Calculated properties

r²SCAN run on HfZrO4 [P-1], (111) surface, ending in O over O and O, from the bulk band edges finished: ionization potential = 7.18 eV
r2SCAN with HSE06 band edges run on Cu2MgSiTeSe3 [Cm], Se on Te's site, in the growth that favours it most (remark: Its formation energy is below zero at every Fermi level, so either the crystal takes up this defect in bulk, or a competing phase that would limit it isn't listed) finished: defect formation energy at the valence band maximum (q = 0) = -0.18 eV, defect formation energy at the valence band maximum (q = -2) = 4.23 eV
r2SCAN with HSE06 band edges run on Sr3CaHf4O12 [#6], hafnium-site aluminum (Al_Hf), on the 2c site with fractional coordinates (0.99, 0.25, 0.47) finished: luminescence band width at 300 K for capture of an electron by the defect with charge 0 = 0.69 eV
r²SCAN run on MgZn2S3 (110) surface [#36], terminated by Zn2S2 over MgZnS2 and, on the other side, terminated by MgZnS2 over MgZnS2 finished: mean specific surface energy = 0.53 J m-2, azimuthally averaged mean surface stress (tensile > 0) = 0.1 N/m